Within r²SCAN, NNiTi (No. 129) is found to have a shear modulus of 133 GPa and a Young's modulus of 338 GPa.
Within r²SCAN, CaCu3O12Rh4 (No. 204) is found to have a formation energy of -1.13 eV per atom.
Within r2SCAN+D4, As4Br2S5 (No. 1) is found to have a net magnetic moment of 0.00 μB per atom.
Be4S5Zn (No. 119) was studied in HSE06, where its volume equals 15.3 Å³ per atom.